Calculated properties

Crystal & Space group & Theory & Result \\
\hline
AsRh5Sn & P4/mmm, no. 123 & r2SCAN meta-GGA & interband part of Im ε(ω) at a photon energy of 0.5 eV 85; interband part of Im ε(ω) at a photon energy of 0.75 eV 62; interband part of Im ε(ω) at a photon energy of 1 eV 41; interband part of Im ε(ω) at a photon energy of 1.25 eV 34; interband part of Im ε(ω) at a photon energy of 1.5 eV 25; interband part of Im ε(ω) at a photon energy of 2 eV 28 \\
Ge2Ni8Zn & Immm, no. 71 & r2SCAN meta-GGA & interband part of Im ε(ω) at a photon energy of 0.5 eV 88; interband part of Im ε(ω) at a photon energy of 0.75 eV 62; interband part of Im ε(ω) at a photon energy of 1 eV 56; interband part of Im ε(ω) at a photon energy of 1.25 eV 42; interband part of Im ε(ω) at a photon energy of 1.5 eV 31; interband part of Im ε(ω) at a photon energy of 2 eV 16 \\
Cu6Pd3Pt2 & R-3m, no. 166 & r2SCAN meta-GGA & interband part of Im ε(ω) at a photon energy of 0.5 eV 79; interband part of Im ε(ω) at a photon energy of 0.75 eV 52; interband part of Im ε(ω) at a photon energy of 1 eV 36; interband part of Im ε(ω) at a photon energy of 1.25 eV 28; interband part of Im ε(ω) at a photon energy of 1.5 eV 22; interband part of Im ε(ω) at a photon energy of 2 eV 16 \\
Cl4Cs2Hg2Sn & I4/mmm, no. 139 & r²SCAN+rVV10 & interband part of Im ε(ω) at a photon energy of 3 eV 1.5; interband part of Im ε(ω) at a photon energy of 5 eV 3.2 \\
N2SiTi3 & P63/mmc, no. 194 & r2SCAN meta-GGA & interband part of Im ε(ω) at a photon energy of 0.5 eV 61; interband part of Im ε(ω) at a photon energy of 0.75 eV 64; interband part of Im ε(ω) at a photon energy of 1 eV 54; interband part of Im ε(ω) at a photon energy of 1.25 eV 53; interband part of Im ε(ω) at a photon energy of 1.5 eV 50; interband part of Im ε(ω) at a photon energy of 2 eV 19 \\
AuGa4Y & Cmcm, no. 63 & r2SCAN meta-GGA & interband part of Im ε(ω) at a photon energy of 3 eV 18; interband part of Im ε(ω) at a photon energy of 5 eV 5.9 \\
CuNi2Ti & I4/mmm, no. 139 & r2SCAN meta-GGA & interband part of Im ε(ω) at a photon energy of 3 eV 24; interband part of Im ε(ω) at a photon energy of 5 eV 8.4 \\
AsCeNRh & P4/nmm, no. 129 & r2SCAN meta-GGA & interband part of Im ε(ω) at a photon energy of 3 eV 12; interband part of Im ε(ω) at a photon energy of 5 eV 5.7 \\
Al2Cu & Pnma, no. 62 & r2SCAN meta-GGA & interband part of Im ε(ω) at a photon energy of 3 eV 16; interband part of Im ε(ω) at a photon energy of 5 eV 4.7 \\
C3Mo2Sm2 & C2/m, no. 12 & r2SCAN meta-GGA & interband part of Im ε(ω) at a photon energy of 3 eV 13; interband part of Im ε(ω) at a photon energy of 5 eV 9.8 \\
Zr6Bi2Te & Amm2 & r2SCAN meta-GGA & interband part of Im ε(ω) at a photon energy of 0.5 eV 54; interband part of Im ε(ω) at a photon energy of 0.75 eV 40; interband part of Im ε(ω) at a photon energy of 1 eV 34; interband part of Im ε(ω) at a photon energy of 1.25 eV 30; interband part of Im ε(ω) at a photon energy of 1.5 eV 29; interband part of Im ε(ω) at a photon energy of 2 eV 25 \\
Al2Ga3La2 & Cmcm, no. 63 & r2SCAN meta-GGA & interband part of Im ε(ω) at a photon energy of 0.5 eV 69; interband part of Im ε(ω) at a photon energy of 0.75 eV 49; interband part of Im ε(ω) at a photon energy of 1 eV 36; interband part of Im ε(ω) at a photon energy of 1.25 eV 32; interband part of Im ε(ω) at a photon energy of 1.5 eV 29; interband part of Im ε(ω) at a photon energy of 2 eV 25 \\